Computed values

LAK gives PdPt3Si4 (#26) a density of states within about 0.4 eV of the Fermi energy of 0.230 states/eV per atom.
DFT (PBEsol) predicts that ReTcB4 (C2/m) (+0.75% biaxial strain in the (001) plane) has a density of states within about 0.4 eV of the Fermi energy of 0.222 states/eV per atom, an E_strained − E_unstrained of 2.505 meV atom⁻¹ and an average in-plane stress (tensile positive) of 6.104 GPa.
WC predicts that C6Ta5Zr (#10) (-1% (001) biaxial strain) has a density of states within about 0.4 eV of the Fermi energy of 0.307 states/eV per atom.
DFT (PBEsol) gives Co2In9K (#191) (-3% (10-10) biaxial strain) a density of states within about 0.4 eV of the Fermi energy of 0.295 states/eV per atom, an E_strained − E_unstrained of 15.75 meV atom⁻¹ and an average in-plane stress (tensile positive) of -3.698 GPa.
PBE+D3(BJ) predicts that ordered W0.5Mo0.5TaS4 (#156) (-1.5% (0001) biaxial strain) has a density of states within about 0.4 eV of the Fermi energy of 0.314 states/eV per atom, an E_strained − E_unstrained of 7.600 meV atom⁻¹ and an average in-plane stress (tensile positive) of -4.391 GPa.
r2SCAN+rVV10 predicts that CN3Ti8 (#21) has a density of states within about 0.4 eV of the Fermi energy of 0.455 states/eV per atom.
DFT (PBEsol) predicts that O9SeW2 (#65) (in the unit cell of W2MoO9) (remark: doubtful) has a density of states within about 0.4 eV of the Fermi energy of 0.314 states/eV per atom.
DFT (PBE) predicts that Nb4Ru8TaTi3 (#99) (pressurized to 8 GPa) has a density of states within about 0.4 eV of the Fermi energy of 0.764 states/eV per atom.
DFT (LDA) gives Fe3SSe2 (#194) a density of states within about 0.4 eV of the Fermi energy of 1.162 states/eV per atom, a DOS spin polarization near E_F of -49.70 % and a highest spin magnetic moment among all atomic sites of 2.711 Bohr magnetons.
r2SCAN+SOC gives Au2Ba3 (#148) (+2% (0001) biaxial strain) a density of states within about 0.4 eV of the Fermi energy of 0.826 states/eV per atom.
DFT (r2SCAN) predicts that C2HfN6Nb7 (#25) has a density of states within about 0.4 eV of the Fermi energy of 0.409 states/eV per atom.
DFT (PBE) gives ordered CuS0.5Se0.5 (#187) (pressurized to 6 GPa) a density of states within about 0.4 eV of the Fermi energy of 0.321 states/eV per atom.
PBE+D3(BJ) predicts that Sb16Te3 (#166) (+1% (0001) biaxial strain) has a density of states within about 0.4 eV of the Fermi energy of 0.216 states/eV per atom, an E_strained − E_unstrained of 1.643 meV atom⁻¹ and an average in-plane stress (tensile positive) of 0.872 GPa.
optB88-vdW predicts that Ag2Au3Pt4Sn3 (#164) has a density of states within about 0.4 eV of the Fermi energy of 0.399 states/eV per atom.
DFT (r2SCAN) gives CGe3Si2 (#8) (shear strain of +3% between the [001] and [010] directions) (remark: doubtful: the cells may differ in a second way, such as a distortion that only some of them made, so their differences needn't come from the stated change) a density of states within about 0.4 eV of the Fermi energy of 0.081 states/eV per atom.
PBE+D3(BJ) gives AlPN2 (Amm2) (on the lattice of AlBN2) a density of states within about 0.4 eV of the Fermi energy of 0.293 states/eV per atom.